{"compound": "Li2CuCo2O6", "space_group": "C2/m, monoclinic", "system": "neutral Vac(O)", "method": "r2SCAN+U", "vacancy-induced Δμ_tot [μ_B]": 2}
{"compound": "GdYGa2O6", "space_group": "Pmc21, orthorhombic", "system": "neutral Vac(Y)", "method": "r2SCAN", "vacancy-induced Δμ_tot [μ_B]": 1}